Simulation summary

According to r2SCAN+rVV10, ScHfFeGe2 (space group C2/m) has an enthalpy of formation of -0.59 eV atom⁻¹.

At the PET-OMat-S (machine-learned potential) level, Hf2Ni4ZnGa (space group P312) shows an enthalpy of formation of -0.52 eV atom⁻¹.

According to RPA@r2SCAN, ScPtCuSn (space group F-43m) has an enthalpy of formation of -0.74 eV atom⁻¹.

At the r2SCAN+SOC level, Sc2Zn3Si (space group Fmmm) (remark: doubtful: it includes the strain energy of another functional's geometry) shows an enthalpy of formation of -0.52 eV atom⁻¹.